Calculations on tetragonal CoFeGe2Sc (I-4m2, #119) (biaxially strained by -0.75% in the (001) plane) with GGA-PBEsol yield a volume of 14.3 Å³ per atom.